In4Se5S in Cm, +2.4% uniaxial strain along [010], other dimensions held / SOGGA11 / calculated smallest direct gap 1.000 eV
SiSe₂ in #164, at the lattice parameters of SiS₂ / B3PW91 / calculated smallest direct gap 2.392 eV
SrZn2O3 in Immm / DFT-HSE06 / calculated smallest direct gap 3.652 eV
Cs2LiAlF6 in P-3m1, on the lattice of Cs2LiRhF6 / DSH / calculated smallest direct gap 13.21 eV